crystal  system  theory  remark  E_ads of the reactant (negative if bound) [eV]  E_rxn (non-interacting products minus non-interacting reactants) [eV]  energy of reaction from infinitely separated reactants to surface-bound products prior to desorption [eV]  energy required to desorb the volatile reaction product [eV]
hydroxylated α-cristobalite SiO2(101) (4.9 OH/nm², single silanols)  etch step (*O)SiF2(CH3) + HF(g) → *OH + SiF3(CH3)(g) (HF breaking the last Si-O back bond), 1.63 nm² surface cell  r²SCAN+rVV10  not checked against measurements  -0.61  -0.08  -0.44  0.36